Simulation summary

| Compound | System | Method | Remark | ¹¹⁵In C_Q [MHz] | Asymmetry η_Q of the quadrupole coupling tensor |
|---|---|---|---|---|---|
| amorphous InGaZnO4 of low density (5.24 g/cm³) | In atom (bonded to 5 O at 2.08 to 2.31 Å), defect-free, quenched sample 6 | r²SCAN | such values missed their lab check, which had only other elements; a learned potential made the glass | 349 | 0.59 |